Computed values

InGa2AlS6 (space group No. 146)
functional: MACE-MPA-0 (machine-learned potential)
lowest optical-branch frequency at the BZ center (negative for an imaginary mode): 59.53 cm⁻¹